First-principles data

Formula, Space group, Case, Theory, Remark, Result, lab value
ordered GeTe0.75Se0.25, Pm-3m, -, MACE-MPA-0 (machine-learned potential), -, volume 26.0 A^3/atom, -
Pt6CuMn, I4/mmm, -, SevenNet-l3i5 (machine-learned potential), -, enthalpy of formation -0.21 eV per atom, -
RhNa3O4, I4/mmm, -, r²SCAN, -, volume 13.0 A^3/atom, -
Cs2KRbSe6, Cm, -, r²SCAN, -, volume 35.8 A^3/atom, -
Ir2RuGe, Fm-3m, -, LDA, -, N(E) within ~0.2 eV of EF 1.801 states/eV per atom; average band velocity magnitude at EF 2.187 10⁵ m/s; near-EF spin polarization -31.10 %; largest single-site spin moment (m_max) 0.719 μB, -
ordered Cd0.5Mg0.5Se, P3m1, shear strain of +2.4% between the [11-20] and [1-100] directions, PBEsol, -, calculated lowest direct band-gap energy E_dir 1.155 eV, -
HgSrAs, P-6m2, -, HSE06, -, N(E) within ~0.2 eV of EF 0.585 states/eV per atom; average band velocity magnitude at EF 5.466 10⁵ m/s, -
Bi3InAu2, P4/mmm, -, PET-OMAD-S (machine-learned potential), -, bulk elastic modulus 66 GPa, -
Ga2PbPt2, P63/mmc, -, MACE-MPA-0 (machine-learned potential), -, elastic stiffness c44 41.38 GPa; Voigt-Reuss-Hill Poisson ratio ν_VRH 0.388; longitudinal sound speed in the polycrystalline material 3.084 km s⁻¹; shear sound speed (polycrystalline) 1.321 km s⁻¹; Debye temperature derived from elastic moduli 163.3 K, -
RuRbSe2, C2/c, at 1.5 gigapascals, PBEsol, -, calculated energy gap 0.00 eV, -
UAuCu4, F-43m, -, r²SCAN, -, calculated energy gap 0.00 eV, "band gap 0 eV (AuBe5 type, a metal, no gap)"
Mo2C (dimolybdenum carbide), Pbcn, "+1.5% (100) biaxial strain, out-of-plane dimension fixed", r²SCAN, doubtful, E(ε) − E(0) 11.38 meV per atom, -